Computed values

formula	space group	case	theory	remark	result
SnLaMg	#129	neutral carbon interstitial (C$_{\mathrm{i}}$), simulation box of 24 atoms	r2SCAN+rVV10	-	density of states within about 0.4 eV of the Fermi level 0.559 states/eV per atom
InZr$_4$C$_2$S	#187	-	GGA-PBEsol	-	density of states within about 0.4 eV of the Fermi level 0.278 states/eV per atom
InPt$_5$Ge	#123	copper replacing platinum (Cu$_{\mathrm{Pt}}$) (12-fold site), 1 out of 20	HISS	-	density of states within about 0.4 eV of the Fermi level 0.244 states/eV per atom
Bi$_2$TiZr$_6$	#157	neutral zirconium-on-bismuth antisite (Zr$_{\mathrm{Bi}}$), simulation box of 27 atoms	N12-SX	doubtful: the average over energy may be far from the value at the Fermi level itself, and can even change the other way	density of states within about 0.4 eV of the Fermi level 0.568 states/eV per atom
GaFeGe	#70	tin replacing germanium (Sn$_{\mathrm{Ge}}$), doped with 25% tin	r2SCAN+rVV10	-	density of states within about 0.4 eV of the Fermi level 0.451 states/eV per atom; spin polarisation near the Fermi level -17.70 %; net spin moment of the cell 6.045 μB; largest spin moment on one atom 1.912 μB
CrW$_2$TaN$_4$	#1	neutral missing tungsten atom (V$_{\mathrm{W}}$) (site 2 of 2), simulation box of 32 atoms	HSE	-	density of states within about 0.4 eV of the Fermi level 0.123 states/eV per atom; spin polarisation near the Fermi level 7.90 %; net spin moment of the cell 0.266 μB; largest spin moment on one atom 2.779 μB
Sn$_3$Ag$_7$Pd$_5$Sb	#6	zinc replacing silver (Zn$_{\mathrm{Ag}}$) (site 6 of 7), 1 out of 14	HSE	-	density of states within about 0.4 eV of the Fermi level 0.314 states/eV per atom
Si11C3	Cm	-	HSE	-	density of states within about 0.4 eV of the Fermi level 0.069 states/eV per atom
AgAu$_9$Mn$_2$	#123	neutral manganese-on-gold antisite (Mn$_{\mathrm{Au}}$) (site 1 of 4), simulation box of 24 atoms	SOGGA	not the ground state	density of states within about 0.4 eV of the Fermi level 0.438 states/eV per atom; spin polarisation near the Fermi level -33.37 %; net spin moment of the cell 22.36 μB; largest spin moment on one atom 4.118 μB
Pd$_{14}$CrTe	#123	neutral tellurium-on-palladium antisite (Te$_{\mathrm{Pd}}$) (site 3 of 5), simulation box of 32 atoms	r²SCAN	-	density of states within about 0.4 eV of the Fermi level 1.008 states/eV per atom; spin polarisation near the Fermi level 18.02 %; largest spin moment on one atom 3.523 μB
CoFeSb$_4$	#10	neutral iron-on-antimony antisite (Fe$_{\mathrm{Sb}}$) (next to 2 Co and 1 Fe), simulation box of 24 atoms	MS0	-	density of states within about 0.4 eV of the Fermi level 0.338 states/eV per atom; spin polarisation near the Fermi level -10.00 %; net spin moment of the cell 9.531 μB; largest spin moment on one atom 3.075 μB
TiMnCu4Ga2	P4/mmm	-	r²SCAN	-	density of states within about 0.4 eV of the Fermi level 0.337 states/eV per atom; spin polarisation near the Fermi level 9.62 %; largest spin moment on one atom 3.954 μB
MnAu14Ge	Amm2	neutral Mn interstitial, 32-atom cell	HSE	-	density of states within about 0.4 eV of the Fermi level 0.254 states/eV per atom; spin polarisation near the Fermi level 0.77 %; net spin moment of the cell 13.48 μB; largest spin moment on one atom 4.483 μB
A15 Mo$_3$Si	#223	niobium replacing silicon (Nb$_{\mathrm{Si}}$), doped with 12.5% niobium	r²SCAN	-	density of states within about 0.4 eV of the Fermi level 0.524 states/eV per atom
Co$_7$Zr$_4$Ge$_6$	#229	neutral missing zirconium atom (V$_{\mathrm{Zr}}$), simulation box of 34 atoms	DFT-LDA	-	density of states within about 0.4 eV of the Fermi level 0.565 states/eV per atom
FeZrHf$_5$As$_2$	#38	-	r²SCAN	-	density of states within about 0.4 eV of the Fermi level 0.755 states/eV per atom; shear modulus (Hill average) 79.84 GPa; Young's modulus (Hill average) 201.6 GPa; energy of mixing from Zr6FeAs2 and Hf6FeAs2 in the P-62m structure 15.04 meV/atom; Poisson's ratio (Hill average) 0.263; longitudinal speed of sound in a polycrystal 4.603 km/s